DFT results

an O vacancy with added S near the interface of amorphous Al2O3 on amorphous InGaZnO4, 0.6 Å into the amorphous Al2O3 from interface 1 by hybrid DFT (HSE06) (remark: one site in one model; a lower structure may be missing; not checked against measurements) -> E_bind of S (isolated-atom reference, positive = stable against loss of the atom), E_F at the amorphous InGaZnO4 CBM 1.97 eV
missing O atom with S added, near the boundary of amorphous SiO2 on amorphous InGaZnO4 (model 2), depth in a-InGaZnO4 = 2.3 Å, relative to interface 1 by DFT (r2SCAN) (remark: one site in one model; the defect moves or rebonds away from this site; an unsure charge correction; a lower structure may be missing; not checked against measurements) -> sulfur binding energy (positive when bound, relative to the free atom) for a midgap Fermi level in amorphous InGaZnO4 1.67 eV, E_bind of S (isolated-atom reference, positive = stable against loss of the atom), E_F at the amorphous InGaZnO4 CBM 3.18 eV